A (001) film of AuSn4 (~10 Å thick) was studied in optB86b-vdW, where its mean density of states in a window of roughly ±0.2 eV centred on E_F equals 0.460 states/eV per atom.

A (001) film of MgTaGe (ca. 14 Å thick, in the ordered crystal's own setting, outermost Mg sites occupied by Al) was studied in optB88-vdW, where its mean density of states in a window of roughly ±0.2 eV centred on E_F equals 0.487 states/eV per atom.

Within DFT-r2SCAN, the (100) surface of Ir4CuGa3 (I4/mmm) (6.4 Å film) is found to have a mean density of states in a window of roughly ±0.2 eV centred on E_F of 0.563 states/eV per atom.

Within DFT (LDA), a (1 0 0) slab of SrMg2InGe (No. 107) (4.5 Å slab) is found to have a mean density of states in a window of roughly ±0.2 eV centred on E_F of 0.460 states/eV per atom.

A (1 0 0) slab of Ni2CuIn (No. 139) (5.8 Å slab) was studied in DFT-r2SCAN, where its mean density of states in a window of roughly ±0.2 eV centred on E_F equals 0.507 states/eV per atom.

Within DFT-HSE06, a (11-20) film of InGa4Bi (about 7 Å thick, with Ge for the outermost Ga) is found to have a mean density of states in a window of roughly ±0.2 eV centred on E_F of 0.450 states/eV per atom.

Within DFT-PBEsol, a (11-20) slab of FeCo4Ni2 (No. 160) (6.1 Å slab) is found to have a mean density of states in a window of roughly ±0.2 eV centred on E_F of 1.213 states/eV per atom, a spin polarization P close to the Fermi level of -72.32 % and a largest local spin magnetic moment μ_spin of 2.942 μB.

Within DFT-HSE06, a (001) film of Ir2RhAl8 (ca. 11 Å thick, in the ordered crystal's own setting, outermost Al sites occupied by Ti) is found to have a mean density of states in a window of roughly ±0.2 eV centred on E_F of 0.212 states/eV per atom, a spin polarization P close to the Fermi level of 9.84 % and a largest local spin magnetic moment μ_spin of 1.017 μB.

Y2SnC (No. 194) was studied in DFT (LDA), where its mean density of states in a window of roughly ±0.2 eV centred on E_F equals 0.380 states/eV per atom.

Within DFT-PBEsol, CoPt2Pd (No. 166) is found to have a mean density of states in a window of roughly ±0.2 eV centred on E_F of 1.059 states/eV per atom, a mean Fermi speed of 4.052 10⁵ m/s, a spin polarization P close to the Fermi level of -32.02 %, a Hill shear modulus of 100.3 GPa, a Young's modulus (Voigt–Reuss–Hill average) of 265.2 GPa and a c11 of 426.7 GPa.

A (1 1 0) slab of Au8Ag3In2 (No. 65) (21.0 Å slab) was studied in DFT-HSE06, where its mean density of states in a window of roughly ±0.2 eV centred on E_F equals 0.250 states/eV per atom.

Within DFT-r2SCAN, the (001) surface of RuIr (Pmma) (4.7 Å film) (remark: doubtful) is found to have a mean density of states in a window of roughly ±0.2 eV centred on E_F of 1.047 states/eV per atom.

A (010) film of Cu3GeO4 (about 11 Å thick (on the ordered crystal's own axes)) was studied in DFT-PBEsol (remark: doubtful), where its mean density of states in a window of roughly ±0.2 eV centred on E_F equals 0.532 states/eV per atom.

The (11-20) surface of Mg4Au3Cu (R-3m) (6.8 Å film) was studied in DFT-PBEsol, where its mean density of states in a window of roughly ±0.2 eV centred on E_F equals 0.363 states/eV per atom.

A (1 1 0) slab of Ti6C3N2 (No. 12) (8.7 Å slab) was studied in DFT-r2SCAN, where its mean density of states in a window of roughly ±0.2 eV centred on E_F equals 0.508 states/eV per atom.

A (10-10) slab of CaPtAl (No. 189) (5.9 Å slab) was studied in DFT-r2SCAN (remark: doubtful), where its mean density of states in a window of roughly ±0.2 eV centred on E_F equals 0.280 states/eV per atom.